{"compound": "LiNaAs2S4", "space_group": "P1, no. 1", "method": "PBEsol, with HSE06's band energies", "acoustic phonons' share of the holes' resistance, to the nearest 5% [%]": 10, "momentum relaxation time of holes [fs]": 9, "hole mobility from full matrix elements, along the best axis [cm²/(V s)]": 22, "size of the Seebeck coefficient with 10¹⁸ holes per cm³, by that model [μV/K]": 540, "holes' density-of-states mass on HSE06's bands [mₑ]": 1.42, "weighted hole mobility, the mobility times the density-of-states mass to the power 3/2 [cm²/(V s)]": 30}
{"compound": "HfSnS3 (hafnium tin sulfide)", "space_group": "Pnma, no. 62", "method": "PBEsol, with HSE06's band energies", "acoustic phonons' share of the holes' resistance, to the nearest 5% [%]": 0.00, "momentum relaxation time of holes [fs]": 17, "hole mobility from full matrix elements, along the best axis [cm²/(V s)]": 52, "size of the Seebeck coefficient with 10¹⁸ holes per cm³, by that model [μV/K]": 450, "holes' density-of-states mass on HSE06's bands [mₑ]": 0.98, "weighted hole mobility, the mobility times the density-of-states mass to the power 3/2 [cm²/(V s)]": 42}
{"compound": "AgZn2GaSe4 (silver zinc gallium selenide)", "space_group": "I-42m, no. 121", "method": "PBEsol, with HSE06's band energies", "acoustic phonons' share of the holes' resistance, to the nearest 5% [%]": 5, "momentum relaxation time of holes [fs]": 31, "hole mobility along c, where the crystal is tetragonal, trigonal or hexagonal [cm²/(V s)]": 84, "hole mobility from full matrix elements, along the best axis [cm²/(V s)]": 84, "size of the Seebeck coefficient with 10¹⁸ holes per cm³, by that model [μV/K]": 460, "holes' density-of-states mass on HSE06's bands [mₑ]": 0.78}
{"compound": "Cs3TmS3 (cesium thulium sulfide)", "space_group": "C2/m, no. 12", "method": "PBEsol, with HSE06's band energies", "acoustic phonons' share of the holes' resistance, to the nearest 5% [%]": 0.00, "momentum relaxation time of holes [fs]": 2, "hole mobility from full matrix elements, along the best axis [cm²/(V s)]": 1, "size of the Seebeck coefficient with 10¹⁸ holes per cm³, by that model [μV/K]": 650, "holes' density-of-states mass on HSE06's bands [mₑ]": 4.89, "weighted hole mobility, the mobility times the density-of-states mass to the power 3/2 [cm²/(V s)]": 9}
{"compound": "Al2Mg2Te2Se3", "space_group": "P-3m1, no. 164", "method": "PBEsol, with HSE06's band energies", "acoustic phonons' share of the holes' resistance, to the nearest 5% [%]": 0.00, "momentum relaxation time of holes [fs]": 11, "hole mobility along c, where the crystal is tetragonal, trigonal or hexagonal [cm²/(V s)]": 1, "hole mobility from full matrix elements, along the best axis [cm²/(V s)]": 29, "size of the Seebeck coefficient with 10¹⁸ holes per cm³, by that model [μV/K]": 420, "holes' density-of-states mass on HSE06's bands [mₑ]": 0.96}
{"compound": "AgCd2AlSe4 (silver cadmium aluminum selenide)", "space_group": "I-42m, no. 121", "method": "PBEsol, with HSE06's band energies", "acoustic phonons' share of the holes' resistance, to the nearest 5% [%]": 5, "momentum relaxation time of holes [fs]": 16, "hole mobility along c, where the crystal is tetragonal, trigonal or hexagonal [cm²/(V s)]": 36, "hole mobility from full matrix elements, along the best axis [cm²/(V s)]": 36, "size of the Seebeck coefficient with 10¹⁸ holes per cm³, by that model [μV/K]": 500, "holes' density-of-states mass on HSE06's bands [mₑ]": 1.61}
{"compound": "Cd3In2S6 (cadmium indium sulfide)", "space_group": "R3, no. 146", "method": "PBEsol, with HSE06's band energies", "acoustic phonons' share of the holes' resistance, to the nearest 5% [%]": 10, "momentum relaxation time of holes [fs]": 9, "hole mobility along c, where the crystal is tetragonal, trigonal or hexagonal [cm²/(V s)]": 27, "hole mobility from full matrix elements, along the best axis [cm²/(V s)]": 27, "size of the Seebeck coefficient with 10¹⁸ holes per cm³, by that model [μV/K]": 540, "holes' density-of-states mass on HSE06's bands [mₑ]": 2.07}
{"compound": "SrSn3S4", "space_group": "R3m", "system": "carriers: holes", "method": "PBEsol, with HSE06's band energies", "acoustic phonons' share of the holes' resistance, to the nearest 5% [%]": 5, "holes' density-of-states mass on HSE06's bands [mₑ]": 0.35}